hexagonal Ga₄Sc₃Ge₂ in P6̄2m
functional: N12
remark: doubtful: it includes the strain energy of another functional's geometry
ΔH_f: -0.63 eV/atom